{"formula": "NaFe2F6", "sg": "P42nm", "xc": "r2SCAN+U", "theoretical band gap [eV]": 1.00}
{"formula": "monoclinic Au₄Ga₂Sc₃", "sg": "C2/m, monoclinic", "xc": "r2SCAN meta-GGA", "formation energy [eV/atom]": -0.78}
{"formula": "tetragonal LaNi₂SbSn", "sg": "P4/nmm, tetragonal", "xc": "r2SCAN meta-GGA", "volume [Å³/atom]": 20.4}
{"formula": "cubic AgBr₆Cs₂Pu", "sg": "Fm-3m, cubic", "xc": "r2SCAN+rVV10", "electron density of states mass [m_e]": 8.1, "effective density of conduction states at 300 K [per cm³]": 5.8e+20, "distance to the next conduction band of its spin [eV]": 0.00, "hole density of states mass [m_e]": 23, "effective density of valence states at 300 K [per cm³]": 2.7e+21, "distance to the next valence band of its spin [eV]": 0.18}
{"formula": "tetragonal BCuLaN", "sg": "P4/nmm, tetragonal", "xc": "r2SCAN meta-GGA", "reflectance (450 nm) [%]": 27, "reflectance (550 nm) [%]": 32, "reflectance (633 nm) [%]": 51, "reflectance (650 nm) [%]": 58}
{"formula": "AgCuGeSe3", "sg": "Cc", "xc": "HSE06 hybrid DFT", "theoretical band gap [eV]": 0.45}
{"formula": "hexagonal AgLa₅Pb₃", "sg": "P6₃/mcm, hexagonal", "xc": "r2SCAN meta-GGA", "net spin moment (with spin-orbit coupling) [μB per formula unit]": 1.99}
{"formula": "hexagonal Co₃YZn₂", "sg": "P6/mmm, hexagonal", "xc": "r2SCAN meta-GGA", "absorption of a small sphere in water (400 to 700 nm) [μm²/μm³]": 18, "absorption of a small sphere in water (700 to 1350 nm) [μm²/μm³]": 5.0}
{"formula": "cubic AuBaCa₃", "sg": "Pm-3m, cubic", "xc": "r2SCAN meta-GGA", "magnetic moment [μB/atom]": 0.06}
{"formula": "Mn2Co2GeSi", "sg": "Pmc21", "xc": "r2SCAN meta-GGA", "mean Bader basin volume (Mn) [Å³]": 11.0, "mean Bader basin volume (Co) [Å³]": 12.6, "mean Bader basin volume (Ge) [Å³]": 15.0, "mean Bader basin volume (Si) [Å³]": 12.7}
{"formula": "Pb4ScSb3O13", "sg": "R3m", "xc": "r2SCAN meta-GGA", "shear modulus [GPa]": 76.5, "Young's modulus [GPa]": 194, "Poisson ratio": 0.27, "density [g/cm³]": 8.10, "hydrostatic bulk modulus [GPa]": 140, "universal anisotropy index": 0.14}
{"formula": "Sr4Sn4O11", "sg": "Pm", "xc": "GW (G0W0@r2SCAN)", "theoretical band gap [eV]": 1.02}